Within RPBE//r²SCAN+rVV10, the etch step (*Ge)(*Si)SiCl2 + Cl2(g) → (*Si)SiCl3 + *GeCl (Cl2 breaking the Si-Ge back bond; once the site has reacted with 1 Cl2) on Si0.5Ge0.5(100)-(2×1), with one Cl on each dimer atom (1.22 nm² cell) (remark: not checked against measurements; includes the strain of a crowded layer; one random arrangement of the alloy) is found to have an initial-state adsorption energy E_ads (negative values indicate binding) of 0.13 eV and an energy of reaction, separated reactants to product of -0.46 eV.
The reaction O-SiMe3* + ZrCp(NMe2)3 → O-Zr(C5H5)(NMe2)2* + SiMe3(NMe2) (inhibitor's displacement; following O-H* + SiMe3(NMe2) → O-SiMe3* + HNMe2; the grafted Si is bonded to one O of the surface) on OH-terminated α-cristobalite SiO2(101), 4.9 single SiOH/nm² (in-plane supercell area 1.63 nm²) was studied in r²SCAN+rVV10 (remark: not checked against measurements), where its binding energy before reaction (negative if bound) equals -1.19 eV, its energy change on going from the separated reactants to the separated products equals -0.68 eV, its reaction energy from separated reactants to separated products, best site found equals -0.82 eV and its reaction energy to the adsorbed product state, referenced to the separated reactants, before desorption equals 0.21 eV.
Within HSE06-D3(BJ)//r²SCAN+rVV10 with a ωB97M-V cluster correction, the reaction N-H* + MoCl5 → N-MoCl4* + HCl (first ligand exchange) on β-Si3N4(0001) surface with 6.0 NH2/nm² and 6.0 NH/nm² (in-plane supercell area 1.50 nm²) (remark: not checked against measurements) is found to have a binding energy before reaction (negative if bound) of -1.45 eV and a reaction energy to the adsorbed product state, referenced to the separated reactants, before desorption of -1.28 eV.
Within rev-vdW-DF2//r²SCAN+rVV10, the ligand transfer O* + CF4 → O-CF3* + F*, which hands F to a top Hf atom (originally bonded to 6 O) on pristine monoclinic HfO2(-111) (1.31 nm² slab cell) (remark: not checked against measurements) is found to have an initial-state adsorption energy E_ads (negative values indicate binding) of -0.25 eV and an energy of reaction, separated reactants to product of -1.89 eV.
The ligand transfer F* + AlCl(CH3)2 → CH3* + AlFCl(CH3), which hands CH3 to a top Al atom (originally bonded to 2 O and 2 F) on am-Al2O3 with 7.2 F per nm² of surface (1.11 nm² slab cell) was studied in HSE06-D3(BJ)//r²SCAN+rVV10 (remark: not checked against measurements; one patch of a glass that a learned potential made; the surface is metastable, as it has a lower form), where its initial-state adsorption energy E_ads (negative values indicate binding) equals -2.03 eV, its energy change of reaction, separated reactants to products after desorption equals -0.13 eV, its reaction energy to the adsorbed products, referenced to the separated reactants, excluding desorption equals -1.48 eV and its desorption energy (E_des) of the gas-phase product equals 1.35 eV.
Within RPBE//r²SCAN+rVV10, the etch step (*Ge)(*Si)(*SiH)SiF + HF(g) → (*Si)(*SiH)SiF2 + *GeH (HF breaking the Si-Ge back bond; Ge in place of one of the site's Si neighbours) on Si(100)-(2×1), with one H on each dimer atom (1.18 nm² cell) (remark: not checked against measurements) is found to have an initial-state adsorption energy E_ads (negative values indicate binding) of -0.07 eV and an energy of reaction, separated reactants to product of -0.19 eV.
The reaction GeH4(g) → GeH3* + H* (dissociative adsorption) at the two atoms of one dimer (bare Si and bare Si) on clean Si(001)-(2×1) with a subsurface C atom under the reaction site (in-plane supercell area 2.36 nm²) was studied in HSE06-D3(BJ)//r²SCAN+rVV10 (remark: not checked against measurements), where its binding energy before reaction (negative if bound) equals -0.55 eV and its product energy referenced to the separated reactants equals -2.69 eV.